DFT results

| Formula | Space group | System | Theory | Remark | Result |
|---|---|---|---|---|---|
| GeP₂Te₄ | No. 119 | at 4 GPa | PBE | doubtful | density of states within about 0.2 eV of the Fermi level 0.529 states/eV per atom |
| lead zirconate titanate 50/50 | No. 99 | +1% uniaxial strain along [110] | PBE | doubtful | shortest distance from Zr to its first shell of neighbours 1.962 Å |
| CsSr₄ | No. 166 | - | PET-OMAD-S (machine-learned potential) | without LO-TO splitting | top optical phonon 92 cm-1 |
| Lu2SbBi | R-3m | on the lattice of La2SbBi | PBEsol | - | density of states within about 0.2 eV of the Fermi level 0.142 states/eV per atom |
| PtCuSn2 | P-3m1 | - | PET-OMat-S (machine-learned potential) | - | elastic constant C44 38.00 GPa; Poisson's ratio (Hill average) 0.391; longitudinal speed of sound in a polycrystal 3.550 km/s; transverse speed of sound in a polycrystal 1.500 km/s; elastic Debye temperature 185.7 K |
| bismuth sulphide | - | nanosheet | PBEsol | doubtful | hole mass (harmonic mean over directions) 1.073 m_e |
| antiperovskite Sc₃BPb | - | - | r²SCAN | without LO-TO splitting | top optical phonon 474 cm-1 |
| Zr2CN | R-3m | +0.75% biaxial strain in the (0001) plane | PBEsol | - | density of states within about 0.2 eV of the Fermi level 0.254 states/eV per atom; mean Fermi velocity 8.107 10⁵ m/s; energy relative to the unstrained cell 2.156 meV/atom; mean in-plane stress, positive in tension 3.784 GPa |
| AuHg₃ | No. 221 | - | rSCAN | - | density of states within about 0.2 eV of the Fermi level 0.351 states/eV per atom |
| Na₂GeWSe₆ | No. 146 | - | PBEsol | - | volume 25.0 Å³/atom |
| InGaSb2 | P3m1 | - | PBEsol | doubtful | elastic constant C44 19.80 GPa; Poisson's ratio (Hill average) 0.273; Vickers hardness (empirical estimate) 3.698 GPa; longitudinal speed of sound in a polycrystal 3.736 km/s; transverse speed of sound in a polycrystal 2.086 km/s; elastic Debye temperature 218.8 K |
| HfTiSe₄ | No. 164 | +1% uniaxial strain along [11-20] | rev-vdW-DF2 | - | density of states within about 0.2 eV of the Fermi level 0.214 states/eV per atom; energy relative to the unstrained cell 0.683 meV/atom; uniaxial stress, positive in tension 1.022 GPa |
| Cs2Au2I3Cl3 | Fmm2 | - | SCAN | doubtful: it includes the strain energy of another functional's geometry | energy of formation -1.11 eV/atom |
| InYSb₂N₄ | No. 25 | - | SCAN | - | density of states within about 0.2 eV of the Fermi level 0.141 states/eV per atom |
| Hf2Ta2TiSe10 | P3m1 | +1.5% biaxial strain in the (0001) plane, other dimensions held | PBE+D3(BJ) | - | computed band gap 0.00 eV |
| VNbTe₄ | No. 187 | - | PBE+D3(BJ) | - | energy of formation -0.35 eV/atom |